Calculated properties

| Compound | Space group | System | Method | Result |
|---|---|---|---|---|
| trigonal Ge$_{3}$C | P3m1, #156 | - | AM05 | near-Fermi-level density of states (DOS, window half-width ≈ 0.4 eV) 0.148 states/eV per atom |
| HfZrTaSe$_{6}$ | - | neutral Vac$_{Se}$ defect (next to 2 Hf and 1 Ta) in a sheet, 27 atoms per supercell | PBE | near-Fermi-level density of states (DOS, window half-width ≈ 0.4 eV) 0.430 states/eV per atom |
| trigonal CoAgAl | P3m1, #156 | Pb$_{Ag}$ defect, site fraction 1/9 | PBEsol | near-Fermi-level density of states (DOS, window half-width ≈ 0.4 eV) 0.781 states/eV per atom; spin polarization near E$_{F}$ -35.82 %; M$_{tot}$ per cell 8.059 μ_B; max. atomic spin moment m$_{s}$ 1.101 μ_B |
| PdNb$_{2}$S$_{3}$Se$_{3}$ | - | neutral Vac$_{Se}$ defect (site 1 of 3) in a sheet, 27 atoms per supercell | PBEsol | near-Fermi-level density of states (DOS, window half-width ≈ 0.4 eV) 0.325 states/eV per atom |
| rhombohedral Zr$_{3}$N$_{2}$ | R$\bar{3}$c, #167 | O$_{N}$ defect, site fraction 1/12 | SCAN | near-Fermi-level density of states (DOS, window half-width ≈ 0.4 eV) 0.414 states/eV per atom |
| cubic W$_{3}$Au$_{5}$ | Im$\bar{3}$m, #229 | - | optB88-vdW | near-Fermi-level density of states (DOS, window half-width ≈ 0.4 eV) 1.105 states/eV per atom |
| rhombohedral ordered CdS$_{0.75}$Se$_{0.25}$ | R$\bar{3}$m, #166 | - | PBE | near-Fermi-level density of states (DOS, window half-width ≈ 0.4 eV) 0.089 states/eV per atom |
| TaWMoP3 | Amm2 | neutral W-on-Ta antisite, 30-atom cell | PBEsol | near-Fermi-level density of states (DOS, window half-width ≈ 0.4 eV) 0.408 states/eV per atom |
| tetragonal PtFeCo$_{3}$Ni$_{3}$ | P4mm, #99 | Cu$_{Co}$ defect (next to 4 Co, 4 Fe and 4 Ni), 16.7% Cu doping, -1.5% biaxial strain in the (001) plane | PW91 | near-Fermi-level density of states (DOS, window half-width ≈ 0.4 eV) 1.084 states/eV per atom; spin polarization near E$_{F}$ -51.32 %; M$_{tot}$ per cell 18.04 μ_B; max. atomic spin moment m$_{s}$ 2.764 μ_B |
| cubic ordered Sn$_{0.875}$Si$_{0.125}$ | P$\bar{4}$3m, #215 | Sb$_{Si}$ defect, site fraction 1/4 | r2SCAN+D3(BJ) | near-Fermi-level density of states (DOS, window half-width ≈ 0.4 eV) 0.115 states/eV per atom |
| B2 CoAl | - | - | PW91 | near-Fermi-level density of states (DOS, window half-width ≈ 0.4 eV) 0.443 states/eV per atom |
| hexagonal TaSnS$_{2}$ | P6$_{3}$/mmc, #194 | neutral Vac$_{Ta}$ defect, 32 atoms per supercell | PW91 | near-Fermi-level density of states (DOS, window half-width ≈ 0.4 eV) 0.341 states/eV per atom |